gaseous MoH(CO)5, name: pentacarbonylhydridomolybdenum
functional: ωB97M-V//ωB97X-D3(BJ)
remark: not checked against measurements
adiabatic ionization energy: 7.17 eV
vertical electron affinity: 2.46 eV
adiabatic electron affinity (EA_a): 2.90 eV
anion vertical detachment energy: 3.30 eV

gaseous SnCl(SMe2), name: chloro(dimethyl sulfide)tin
functional: ωB97M-V//ωB97X-D3(BJ)
remark: not checked against measurements
adiabatic ionization energy: 6.17 eV

gaseous AlH(NMe2)2, name: bis(dimethylamido)hydridoaluminium
functional: B2GP-PLYP-D3(BJ)//ωB97X-D3(BJ)
remark: not checked against measurements
adiabatic ionization energy: 7.71 eV

gaseous Ga(NH2), name: amidogallium
functional: CCSD(T)//ωB97X-D3(BJ)
remark: not checked against measurements
adiabatic ionization energy: 8.59 eV